First-principles data

compound	system	theory	calculated minimum vertical band gap [eV]
ordered W0.5Mo0.5Se2	two-dimensional crystal, in the unit cell of WMoS4	PBE0@PBE	2.593